Calculated properties

Calculations on Pd-site Pb in palladium diselenide in Pa-3, cubic (site fraction 1/8) with WC yield a density of states within about 0.4 eV of the Fermi level of 0.555 states/eV per atom. Calculations on HfTi3Ta4Si4 in Amm2, orthorhombic with r²SCAN yield a mean distance from Hf to its 5 nearest neighbours of 2.709 Å.